First-principles data

Calculations on As on Ga's site in β-Ga2O3 (space group C2/m) (octahedral Ga site, neutral, 1e20 defects/cm³) with PBEsol (partly with r2SCAN force constants) + T-matrix and Boltzmann transport (remark: the same calculation in r2SCAN missed its lab check) yield an average rate of phonon scattering by defects at 1.5 THz of 1.1 ns⁻¹, an average rate of phonon scattering by defects at 2 THz of 4.9 ns⁻¹, an average rate of phonon scattering by defects at 3 THz of 41 ns⁻¹, an average rate of phonon scattering by defects at 4 THz of 50 ns⁻¹ and an average rate of phonon scattering by defects at 6 THz of 40 ns⁻¹. With HSE06 (partly with r2SCAN force constants) + T-matrix and Boltzmann transport, we obtain for P incorporated on the Al sublattice in α-Al2O3 (space group R-3c) (1E20 defects/cm3 of charge -2, P relaxes away from the ideal site, phonon scattering by carriers not included) (remark: the same calculation in r2SCAN missed its lab check on dopants that give free carriers; the defect's scattering is probably a little low) an average rate of phonon scattering by defects at 2 THz of 3.1 ns⁻¹, an average rate of phonon scattering by defects at 3 THz of 53 ns⁻¹, an average rate of phonon scattering by defects at 4 THz of 66 ns⁻¹, an average rate of phonon scattering by defects at 6 THz of 340 ns⁻¹, an average rate of phonon scattering by defects at 8 THz of 260 ns⁻¹ and an average rate of phonon scattering by defects at 12 THz of 240 ns⁻¹.